First-principles data

formula	system	method	remark	electron optical effective mass [m_e]	unscreened plasma frequency [eV]
Br_S-doped HfS2 (P-3m1) at 2.08% site fraction, 6.2×10²⁰ Br/cm³	bulk layered crystal, periodic array of neutral dopants, at the undoped r2SCAN+rVV10 lattice, no spin-orbit coupling	HSE06 on r2SCAN+rVV10 geometries	this method missed its lab check	0.669	1.13
ZnO (space group P63mc) doped with 2.6×10²¹ cm⁻³ Hf (6.25% of the Zn sublattice)	periodic array of neutral dopants, at the undoped r2SCAN lattice, site symmetry 3m, no spin-orbit coupling	HSE06 on r2SCAN geometries	this method missed its lab check; another form is close in energy, and other methods may prefer it	0.689	3.25
Cl_S-doped HfS2 (P-3m1) at 1.04% site fraction, 3.1×10²⁰ Cl/cm³	bulk layered crystal, periodic array of neutral dopants, at the undoped r2SCAN+rVV10 lattice, no spin-orbit coupling	TASK on r2SCAN+rVV10 geometries	the same calculation in HSE06 missed its lab check	0.707	0.778